At the HSE06 level, Au3Ag [I4/mmm, tetragonal] shows a D(E) averaged from about 0.4 eV below to about 0.4 eV above EF of 0.229 states/eV per atom.

According to MS1, F(i)^× in GaAl6P6As [R3m, rhombohedral] (42-atom cell, chemical potentials of the pure elements) (remark: doubtful: it includes the strain energy of another functional's geometry) has an E_f of -1.54 eV.

At the r2SCAN level, V(Mo)^× (site 1 of 2) in La3MoO6 [R-3, rhombohedral] (40 atoms per supercell) (remark: not the ground state; doubtful: two programs disagree under PBEsol) shows a total spin magnetic moment of the cell of 6 Bohr magnetons.

At the LDA level, Y2CrFe [R3m] shows a D(E) averaged from about 0.4 eV below to about 0.4 eV above EF of 1.200 states/eV per atom.

At the r2SCAN+rVV10 level, RuPt [R-3m, rhombohedral] shows a calculated band gap Eg of 0.00 eV.

According to HSE06, Pt(Cu) in stannite-type Cu2HgSiTe4 (sublattice concentration 1/8) (remark: doubtful: it includes the strain energy of another functional's geometry) has an energy of substitution of 0.97 eV.

At the r2SCAN+D3(BJ) level, V(C)^× (site 1 of 4) in SnSi3C2Ge2 [P3m1, trigonal] (48 atoms per supercell) shows a D(E) averaged from about 0.4 eV below to about 0.4 eV above EF of 0.170 states/eV per atom.

According to PBEsol, Zr(Sc) in LaScP [I4/mmm, tetragonal] (x_Zr = 25%) has a D(E) averaged from about 0.4 eV below to about 0.4 eV above EF of 1.169 states/eV per atom.

At the BLYP level, BaZn2Sb2 [P4/nmm, tetragonal] (remark: doubtful: it includes the strain energy of another functional's geometry) shows a heat of formation of -0.44 eV atom⁻¹.

According to PBEsol+DMFT, the (100) surface of Co3Si [I4/mmm] (5.3 Å film) has a largest local d moment surviving at long times in the paramagnet of 1.558 Bohr magnetons and an instantaneous d-shell moment (maximum over sites) of 1.831 Bohr magnetons.

At the HSE06 level, Zr2PdSi2 [Immm, orthorhombic] shows a calculated band gap Eg of 0.00 eV.

At the MACE-MPA-0 (machine-learned potential) level, Sc4Bi2O [I4/mmm, tetragonal] shows a bulk modulus of 70 GPa.

At the LDA level, BaSrMgAs2 [Cmc2_1, orthorhombic] shows an electron effective mass of 0.33 m_e.

At the PBEsol level, Sr2CaNi9 [R3m, rhombohedral] shows a heat of formation of -0.05 eV atom⁻¹.

At the PBEsol level, Mn3Pt (111) [Pm-3m, cubic] (t_film = 8.3 Å) (remark: doubtful) shows a vacuum work function of 5.18 eV.

According to r2SCAN+rVV10, Al(Sn) in Sr2CaSnTe4 [P2/m, monoclinic] (sublattice concentration 1/4) has a calculated largest eigenvalue gap in the neighborhood of the Fermi level of 0.657 eV and a calculated occupied-unoccupied gap of 0.368 eV.

At the r2SCAN+rVV10 level, NaMnSi2O6 (110) [C2/c, monoclinic] (t_film = 12.6 Å) shows a specific surface energy of 1.00 J m⁻².

At the MACE-MPA-0 (machine-learned potential) level, Ti2VMo2 [R-3m, rhombohedral] shows a heat of formation of -0.07 eV atom⁻¹.

At the HSE06 level, N(O) (next to 1 Ti and 2 V) in TiVO4 [I4_1md, tetragonal] (sublattice concentration 1/24) (remark: doubtful: it includes the strain energy of another functional's geometry) shows an energy of substitution of 3.59 eV.

According to PBEsol, Ta(Ir) in CuAu-type NbIr (sublattice concentration 1/16) has a D(E) averaged from about 0.4 eV below to about 0.4 eV above EF of 0.753 states/eV per atom.

At the PBEsol level, ZrRhCuIn [F-43m, cubic] shows a volume of 16.4 A^3/atom.

At the B3PW91 level, Mg(Ba)^× in BaMgSi [Pnma, orthorhombic] (24 atoms per supercell) shows a calculated largest eigenvalue gap in the neighborhood of the Fermi level of 0.539 eV and a calculated occupied-unoccupied gap of 0.539 eV.

According to r2SCAN, a neutral Sc-on-V antisite in ScV4Al8 [I4/mmm] (26-atom cell) (remark: doubtful) has a mean outward displacement of first-shell atoms from the defect site of 0.101 Å and a largest atomic shift in the host crystal of 0.152 Å.

According to r2SCAN+rVV10, N(O) in Ba2TiMoO6 [I4/mmm, tetragonal] (sublattice concentration 1/18) has a D(E) averaged from about 0.4 eV below to about 0.4 eV above EF of 0.316 states/eV per atom.